AlGaTe$_{2}$ in P$\bar{6}$m2, hexagonal / r2SCAN+rVV10 / volume 31.0 Å³ per atom